Simulation summary

| compound | symmetry | case | measured | functional | remark | result |
|---|---|---|---|---|---|---|
| orthorhombic Zn2BeTe3 | Imm2, No. 44 | - | - | DSH | - | computed smallest direct gap 3.219 eV |
| trigonal Zn3HgSTe3 | P3m1, No. 156 | - | - | DFT-r2SCAN | doubtful: the gap is so narrow that the bands may be crossed or inverted | computed smallest direct gap 0.083 eV |
| rhombohedral GeSb2S4 | R-3m, No. 166 | -3% biaxial strain in the (0001) plane | - | SCAN | - | computed smallest direct gap 0.632 eV |
| YSbO4 | I41/a | - | - | HISS | - | computed smallest direct gap 5.776 eV |
| tetragonal Al2In3N5 | I-4m2, No. 119 | - | Al0.40In0.60N (alloy, P63mc): optical gap 2.3 eV (film, 298 K, apparent gap, high residual carrier concentration, optical transmittance) | DD-r2SCANH | - | computed smallest direct gap 1.830 eV |
| rhombohedral Ga3In2P4Sb | R3m, No. 160 | - | - | PBE0 | - | computed smallest direct gap 1.009 eV |
| rhombohedral CdAt2 | R-3m, No. 166 | at 1 GPa | - | rVV10 | - | computed smallest direct gap 1.119 eV |
| monoclinic Cd2SiO4 | C2/m, No. 12 | - | - | HISS+SOC | - | computed smallest direct gap 3.496 eV |
| orthorhombic Ca4NPTe | Cmcm, No. 63 | - | - | DD-r2SCANH | - | computed smallest direct gap 2.174 eV |
| hexagonal SiSn | P63mc, No. 186 | - | - | LAK | - | computed smallest direct gap 1.055 eV |
| monoclinic Ti2LaNaO6 | C2/m, No. 12 | - | - | DFT-r2SCAN | - | computed smallest direct gap 4.069 eV |
| orthorhombic AlAgO2 | Pna21, No. 33 | - | - | optPBE-vdW | - | computed smallest direct gap 1.117 eV |
| monoclinic NaH2I | P21/m, No. 11 | - | - | rVV10 | - | computed smallest direct gap 4.217 eV |
| trigonal SnMgSe2 | P-3m1, No. 164 | - | - | DFT-PBEsol | - | computed smallest direct gap 0.307 eV |
| tetragonal ZnAu2SiTe4 | I-4, No. 82 | - | - | GW (G₀W₀@r2SCAN) | - | computed smallest direct gap 0.488 eV |
| triclinic GaScAg2SSe3 | P1, No. 1 | - | - | DFT-HSE06 | - | computed smallest direct gap 2.646 eV |
| rhombohedral TaLi7O6 | R3, No. 146 | -2.4% uniaxial strain along [0001] | - | QSGW | - | computed smallest direct gap 8.405 eV |
| CsK2RbAu2P2 | Pm | +2% biaxial strain in the (001) plane | - | TASK | - | computed smallest direct gap 1.875 eV |
| Mg2GeO4 | Fd-3m | +2.4% uniaxial strain along [001] | Mg2GeO4 (spinel, Fd-3m): optical gap 5.1 eV (film, spectroscopic ellipsometry) | DFT-PBEsol | - | computed smallest direct gap 3.141 eV |
| HfZrTiTeO5 | P1 | - | - | HSE06+D3(BJ) | - | computed smallest direct gap 2.694 eV; hole mass (harmonic mean over directions) 1.158 m_e |
| CaCl2 | R-3m | - | CaCl2 (Pnnm): band gap 10.5 eV (single crystal, XPS and quantum yield) | LDA+SOC | - | computed smallest direct gap 5.103 eV |
| cubic BiIrTi | F-43m, No. 216 | on the lattice of TiCoBi | - | DFT-HSE06 | - | computed smallest direct gap 2.636 eV |
| ilmenite TiMgO3 | - | -1.5% uniaxial strain along [0001] | unstrained TiMgO3 (R-3): band gap 3.7 eV (298 K) | DFT-HSE06 | - | computed smallest direct gap 5.281 eV |
| hexagonal GeSb4Te7 | P-3m1 | +2.4% uniaxial strain along [1-100], other dimensions held | - | SOGGA | - | computed smallest direct gap 0.171 eV |